Relaxed structures from a DFT study of the reaction GeH4(g) → GeH3* + H* (dissociative adsorption; GeH3 goes to the In adatom and H to the N rest atom) at an adatom and the nearest rest atom (bare In and bare N) on clean InN(000-1)-2×2 with In adatoms

They can include metastable forms and reference structures, such as a clean host or a free molecule. Learned potentials proposed many of the starting structures, and made any amorphous part.

A slab (GeH22In51N51), relaxed in r2SCAN+rVV10 with the first 45 atoms held:
125
Lattice="12.2549 0 0 -6.1275 10.6131 0 0 0 30" pbc="T T F"
H 3.659 0.852 6
H 9.687 2.743 6
H -1.092 3.481 6
H -2.468 4.389 6
H 3.56 6.281 6
H 5.036 7.019 6
H 3.659 7.927 6
H -2.567 9.818 6
H -1.092 10.556 6
N 4.085 0 6.337
N -2.042 3.538 6.337
N 4.085 7.075 6.337
H 10.213 0 6.707
H 1.021 1.769 6.707
H 7.149 1.769 6.707
H 4.085 3.538 6.707
H 1.021 5.307 6.707
H 7.149 5.307 6.707
H -2.043 7.075 6.707
H -5.106 8.844 6.707
H 1.021 8.844 6.707
In 4.085 0 8.457
In 10.213 0 8.457
In 1.021 1.769 8.457
In 7.149 1.769 8.457
In -2.042 3.538 8.457
In 4.085 3.538 8.457
In 1.021 5.307 8.457
In 7.149 5.307 8.457
In -2.043 7.075 8.457
In 4.085 7.075 8.457
In -5.106 8.844 8.457
In 1.021 8.844 8.457
N 2.042 0 9.145
N 8.17 0 9.145
N -1.021 1.769 9.145
N 5.106 1.769 9.145
N 2.042 3.538 9.145
N 8.17 3.538 9.145
N -1.021 5.307 9.145
N 5.106 5.307 9.145
N -4.085 7.075 9.145
N 2.042 7.075 9.145
N -1.021 8.844 9.145
N 5.106 8.844 9.145
In 8.175 0.009 11.299
In 5.104 1.764 11.292
In 11.218 1.77 11.311
In 2.048 3.547 11.298
In 8.179 3.527 11.312
In -1.024 5.303 11.292
In 5.093 5.31 11.313
In -4.08 7.084 11.299
In 2.052 7.066 11.313
In -1.035 8.847 11.313
In 5.104 8.84 11.293
In -4.076 10.6 11.311
N 1.019 1.765 11.941
N 7.149 5.304 11.946
N 1.019 8.843 11.946
N 4.091 0.013 12.03
N 7.133 1.769 12.021
N -2.035 3.549 12.029
N 4.094 3.524 12.016
N 1.005 5.307 12.017
N -2.034 7.062 12.02
N 4.093 7.089 12.029
N 7.132 8.845 12.023
N 4.093 10.599 12.023
In 1.019 1.765 14.077
In 7.148 5.306 14.084
In 1.022 8.843 14.084
In 4.105 0.038 14.195
In 7.106 1.768 14.188
In 4.11 3.501 14.182
In -2.02 3.575 14.193
In 0.978 5.309 14.183
In -2.022 7.038 14.186
In 4.105 7.111 14.195
In 7.103 8.844 14.19
In 4.107 10.573 14.189
N 2.038 0.003 14.778
N -1.017 1.766 14.776
N 2.04 3.531 14.751
N 8.169 3.539 14.774
N 5.11 5.305 14.77
N 2.04 7.079 14.77
N 8.168 7.073 14.772
N -1.019 8.844 14.772
N 2.042 10.61 14.772
N 5.106 1.77 15.103
N -1.021 5.307 15.099
N 5.105 8.842 15.112
In 1.978 0.109 16.915
In -0.897 1.766 16.912
In 1.987 3.442 16.884
In 8.109 3.65 16.912
In 5.227 5.299 16.911
In 8.105 6.964 16.91
In 1.973 7.171 16.912
In -0.893 8.847 16.91
In 1.979 10.499 16.911
In 5.101 1.78 17.396
In -1.007 5.309 17.392
In 5.1 8.833 17.408
N 1.026 1.782 17.695
N 7.146 5.307 17.694
N 1.023 8.84 17.693
N 10.139 0.13 17.768
N 7.299 1.769 17.759
N 10.143 3.406 17.77
N 4.003 3.672 17.764
N 1.178 5.298 17.763
N 4.001 6.93 17.781
N -2.117 7.206 17.759
N -4.956 8.845 17.768
N -2.12 10.485 17.765
In 9.182 1.768 18.907
In 3.062 5.295 18.918
In -3.059 8.838 18.906
H 1.08 2.623 19.669
H 2.347 4.496 20.792
Ge 1.093 3.528 20.915
H -0.086 4.485 21.026
H 1.327 2.824 22.251
